Computed values

DFT-PBEsol gives NaLiCu2Se2 (space group Immm) a lattice constant a of 5.480 Å, a lattice constant b of 10.12 Å, a lattice constant c of 10.81 Å, a density of 3.491 g/cm³, a mean distance to the nearest neighbour of 2.396 Å and a shortest distance from Cu to its first shell of neighbours of 2.243 Å.

DFT-PBE gives tantalum vanadium selenide (TaVSe$_{5}$) (space group I4mm, No. 107) (at p = 1.5 GPa) a lattice constant a of 6.645 Å, a lattice constant c of 11.48 Å, a density of 4.106 g/cm³, a mean distance to the nearest neighbour of 2.339 Å, a shortest distance from V to its first shell of neighbours of 2.284 Å and a longest distance from V to its first shell of neighbours of 2.362 Å.